Simulation summary

Formula  Case  Method  Remark  Result
OH-terminated α-cristobalite SiO2(101) bearing 4.9 single Si–OH groups per square nanometer  Si atom (in C5H14OSbSiTe; bonded to 3 C and Te) of the adsorbed product of the step O-Sb(OEt)2* + Te(SiMe3)2 → O-Sb(OEt)(Te(SiMe3))* + SiMe3(OEt) (earlier: Sb(OEt)3 binds at O-H and loses OEt as EtOH), adsorption density 0.61 nm⁻²  PBEsol ΔSCF on r²SCAN+rVV10 geometries  its lab check passed, but had no case like this; the product may have lower forms; less sure, as electrons probably drifted into a level that the hole pulls down  E_B(Si 2p3/2) (adsorbate-free surface E_vac = 0, calibrated to one experimental line) 106.00 eV; XPS chemical shift of Si 2p3/2 from the substrate component -2.41 eV
4H-SiC  complex formed by a magnesium atom occupying a silicon lattice site and an arsenic atom occupying a silicon lattice site (Mg_{Si}–As_{Si}), charge-state-specific ground-state geometry  HSE  not checked against measurements  lowest principal elastic dipole moment at charge 0 (positive sign: defect expands the lattice) 10.4 eV; middle principal value of the elastic dipole tensor P_ij at q = 0 (positive = expands the crystal) 14.2 eV; largest eigenvalue of the defect force-dipole tensor at charge 0 (positive when the defect expands the lattice) 15.9 eV
Mo(acac)3* → Mo(CH3C(O)CC(CH3)O)(acac)2* + H* (acac = acetylacetonate) on Mo(110) with a preadsorbed H layer of 9.1 per nm²  1.75 nm² cell, acac: acetylacetonate  rev-vdW-DF2  this method missed its lab check on clean surfaces' barriers  activation barrier relative to the adsorbed reactant 0.59 eV; E_TS relative to the gas-phase reactant -4.89 eV; transition-state energy relative to that on the clean surface, both referenced to the gas phase 1.30 eV
hydroxylated monoclinic HfO2(-111), with 2.3 terminal OH and 2.3 bridging OH per nm²  band of the bend of OH bonded to two Hf (mixed with the antisymmetric Hf-O stretch of O bonded to three Hf; the 3rd highest in wavenumber of 4 such; one mode per cell) at the reacting site after the step O-HfCl3* + H2O → O-HfCl2(OH)* + HCl (earlier: HfCl4 binds at O-H and loses Cl as HCl), 1.3 nm² cell  GGA-PBEsol  such values missed their lab check in r2SCAN+rVV10; the product may have lower forms  band position (harmonic approximation) 657 cm⁻¹